First-principles data

[HSE] baddeleyite (ZrO2), Sr_{Zr}-Nb_{Zr} complex, charge 0, spin 1/2, about C1 symmetry, nucleus: Nb with 7 O at 1.83 to 2.30 Å, part of the defect, 3.92 Å from the atom with the most spin (remark: transition-metal guests' couplings missed their lab check; this charge is never the stable one): principal component of A(⁹³Nb) with the smallest absolute value = 0.21 MHz, ⁹³Nb principal hyperfine coupling constant of intermediate magnitude = -0.46 MHz, ⁹³Nb principal hyperfine coupling constant of largest magnitude = -0.49 MHz, core contribution to the ⁹³Nb Fermi contact term = 0.02 MHz